{"formula": "CH2C(O)CCHCHC adsorbed on Pt(111)", "xc": "RPBE//rev-vdW-DF2", "remark": "the same calculation in rev-vdW-DF2 missed its lab check", "formation energy E_f with respect to gaseous CH₄, H₂O and H₂ [eV]": 9.23}
{"formula": "surface step Ru(acac)2(CO)₂* → Ru(acac)2(CO)* + CO* on a slab of Ru(0001) carrying 7.5 preadsorbed O atoms per nm²", "case": "1.59 nm² cell, acac: acetylacetonate", "xc": "harmonic transition-state theory on optB88-vdW//rev-vdW-DF2", "remark": "the same calculation in rev-vdW-DF2 missed its lab check on clean surfaces' barriers; any barrier to entering the layer is left out; may be too fast, as any rise to the separated fragments isn't counted", "common logarithm of the reaction probability per surface collision from the gas phase at 300 °C, layer blocking not included": 0.0}
{"formula": "ZrSiO4", "sg": "I41/amd", "case": "La on Zr's site next to interstitial H, charge +1, spin 1/2, about C1 symmetry, nucleus: H with 1 O at 0.99 Å, part of the defect, 5.44 Å from the atom with the most spin", "xc": "HSE06", "remark": "this charge is never the stable one", "smallest-magnitude principal value of the ¹H hyperfine tensor [MHz]": -0.34, "intermediate-magnitude principal value of the ¹H hyperfine tensor [MHz]": -0.63, "¹H A-tensor principal component of greatest magnitude [MHz]": 0.88}
{"formula": "monoclinic ZrO2", "sg": "P21/c", "case": "Mg on Zr's site next to N on O's site, charge 0, spin 1/2, on the O site with 3 Zr at a mean 2.09 Å, about C1 symmetry, nucleus: Zr with 7 O at 2.06 to 2.28 Å, 3.02 Å from the atom with the most spin", "xc": "HSE06", "⁹¹Zr nuclear quadrupole coupling constant (NQCC) [MHz]": 34.4, "EFG asymmetry parameter η": 0.43, "Voronoi atomic spin population ρ [electrons]": 0.008, "s-orbital spin population in the atom's PAW sphere [electrons]": 0.003, "p-orbital spin population in the atom's PAW sphere [electrons]": 0.001, "d-orbital spin population in the atom's PAW sphere [electrons]": 0.005}
{"formula": "the aqueous cleavage of the B-O bond of BF2-OSi(OH)3 (a cluster model of borosilicate glass) by F⁻ with NH4⁺", "case": "3 further explicit waters, etchant at 1 mol/L, its parts already together, associative path", "xc": "LC-ωPBE-D3(BJ)/SMD//B3LYP-D4", "remark": "this method missed its lab check", "ΔG of the reactant complex vs. separated reactants (25 °C) [kJ mol⁻¹]": 14.8, "relative Gibbs energy of the intermediate adduct (25 °C, separated reactants taken as zero) [kJ mol⁻¹]": -51.4, "Gibbs energy of the second transition state relative to the separated reactants (B-F forms, B-O breaks and H transfer, 25 °C) [kJ/mol]": 35.0, "ΔG of the product complex vs. separated reactants (25 °C) [kJ mol⁻¹]": -63.3}
{"formula": "nitrided SiO₂/4H-SiC (polar faces)", "case": "O atom (bonded to 1 C at 1.43 Å and 1 Si at 1.62 Å with an angle of 135°; 2.6 Å from the defect's centre; 0.6 Å into the amorphous SiO2 from the interface at the C face (000-1) of 4H-SiC) at interstitial H (charge +1; at the interface at the C face (000-1) of 4H-SiC) in a stack", "xc": "HSE06 ΔSCF", "remark": "atoms' shifts narrowly missed their lab check; one small model of the interface", "ΔBE (O 1s, same atom, with defect minus without) [eV]": 0.58}
{"formula": "MoO₂(acac)2 adsorbed on Mo(321) precovered with 5.4 Si per nm²", "case": "1.67 nm² cell, acac: acetylacetonate", "xc": "rev-vdW-DF2", "remark": "this method missed its lab check on clean surfaces; an adsorbed state may be short-lived; the clean surface was searched harder than the layer; it binds differently on the clean surface", "adsorption energy penalty vs. the clean surface (positive = weaker binding) [eV]": 3.15}
{"formula": "wurtzite GaN", "sg": "P63mc", "case": "Si on N's site", "xc": "HSE06", "distance of the Si atom from the lattice site, charge +3 [Å]": 1.81}